Computed values

| formula | space group | functional | remark | calculated band gap Eg [eV] | measured |
|---|---|---|---|---|---|
| Nd28C2O41 | P-1 | HSE06 | 4f levels left out | 4.53 | - |
| V3Mg2BiO12 | C2/c | r²SCAN+U | - | 2.04 | - |
| Pd4Mg | I4/m | r²SCAN | - | 0.00 | - |
| ZnY2F8 | P21/c | DD-r²SCANH with spin-orbit coupling | - | 11.08 | - |
| SnBeAsP | Cc | G0W0 with spin-orbit coupling | - | 1.53 | - |
| Sm3La5O12 | P3m1 | HSE06 | 4f levels left out | 5.31 | - |
| calcium nitride | C2/m | HSE06 | - | 2.21 | Ca3N2 (α, anti-bixbyite, Ia-3): band gap 1.55 eV |
| distrontium germanide | Fm-3m | r²SCAN-L | - | 0.48 | - |